Pd7InSb2 (I4/mmm) by r²SCAN (remark: metallic, and in good metals electrons carry most of the heat) → bulk modulus divided by modulus of rigidity 3.35, speed of longitudinal sound waves 4.40 km/s, speed of sound (transverse waves) 2.03 km/s, Debye velocity 2.29 km/s, TD 261 K, minimal lattice thermal conductivity (k_min) 0.69 W/mK
CoNi₅Al₆ (Cmmm, #65) by r²SCAN (remark: metallic, and in good metals electrons carry most of the heat) → bulk modulus divided by modulus of rigidity 1.88, speed of longitudinal sound waves 7.00 km/s, speed of sound (transverse waves) 3.91 km/s, Debye velocity 4.35 km/s, TD 570 K, minimal lattice thermal conductivity (k_min) 1.6 W/mK
CaSnAs (P4/nmm, #129) by r²SCAN+rVV10 (remark: metallic, and in good metals electrons carry most of the heat) → bulk modulus divided by modulus of rigidity 1.70, speed of longitudinal sound waves 4.24 km/s, speed of sound (transverse waves) 2.44 km/s, Debye velocity 2.71 km/s, TD 270 K, minimal lattice thermal conductivity (k_min) 0.57 W/mK
Ti3Cu4Si2 (P-62m) by r²SCAN (remark: metallic, and in good metals electrons carry most of the heat) → bulk modulus divided by modulus of rigidity 1.84, speed of longitudinal sound waves 6.68 km/s, speed of sound (transverse waves) 3.75 km/s, Debye velocity 4.17 km/s, TD 521 K, minimal lattice thermal conductivity (k_min) 1.4 W/mK